Simulation summary

[optB88-vdW] TaSn3S5Se3 (space group Pm): formation enthalpy = -0.57 eV per atom
[vdW-DF-cx] La2Ti2SiO9 (space group C2/m, monoclinic) (remark: doubtful: it includes the strain energy of another functional's geometry): formation enthalpy = -3.42 eV per atom
[r²SCAN] Sr3Ca5Ru2N8 (space group P1): formation enthalpy = -0.69 eV per atom
[MACE-MPA-0 (machine-learned potential)] L12 Pd3Cu: formation enthalpy = -0.07 eV per atom
[WC] Pt2CuZn (space group Pmmm): formation enthalpy = -0.38 eV per atom
[PET-OMat-S (machine-learned potential)] TaSiCSn (space group R3m, rhombohedral): formation enthalpy = 0.66 eV per atom
[PET-OMAD-S (machine-learned potential)] Mg2Zn2S3Te (space group P3m1, trigonal): formation enthalpy = -0.90 eV per atom
[r²SCAN] Ca4SSe3 (space group P4/mmm, tetragonal): formation enthalpy = -2.35 eV per atom
[RPA@r2SCAN] Ca2SeH2 (space group I4/mmm, tetragonal): formation enthalpy = -1.26 eV per atom
[LDA] TaNbMo2 (space group Fm-3m): formation enthalpy = -0.16 eV per atom
[PET-OMat-S (machine-learned potential)] Ta3Ti3N4 (space group P4mm, tetragonal): formation enthalpy = -1.12 eV per atom
[PBEsol] BaMgTiSe4 (space group P4/nbm, tetragonal): formation enthalpy = -1.38 eV per atom
[PBEsol] KAuSi2 (space group P4/mmm): formation enthalpy = 0.48 eV per atom
[r2SCAN+D3(BJ)] SrKTlO2 (space group C2/m, monoclinic): formation enthalpy = -1.91 eV per atom
[MACE-MPA-0 (machine-learned potential)] CsNaSe (space group P4/nmm, tetragonal): formation enthalpy = -1.12 eV per atom
[LDA] SrPbCu2As2 (space group P-3m1, trigonal) (remark: doubtful: it includes the strain energy of another functional's geometry): formation enthalpy = -0.40 eV per atom
[mBEEF] Sr4SbBiO (space group I4mm): formation enthalpy = -1.67 eV per atom
[SOGGA] ZnPd3Cu4 (space group Im-3m): formation enthalpy = -0.15 eV per atom
[PBEsol] MgCd3S2Se2 (space group R-3m, rhombohedral): formation enthalpy = -0.73 eV per atom
[PET-MAD-S 1.6 (machine-learned potential)] MgAg2HfTe4 (space group I-42m, tetragonal): formation enthalpy = -0.56 eV per atom
[LDA] NaGaIn2I6 (space group R-3, rhombohedral): formation enthalpy = -0.82 eV per atom
[PBEsol] Ga2AlP2N (space group Cm): formation enthalpy = -0.46 eV per atom
[LDA] KZnP (space group P4/nmm, tetragonal) (remark: doubtful: it includes the strain energy of another functional's geometry): formation enthalpy = -0.45 eV per atom
[LDA+SOC] SnSi3 (space group Pmmn) (remark: doubtful: it includes the strain energy of another functional's geometry): formation enthalpy = 0.09 eV per atom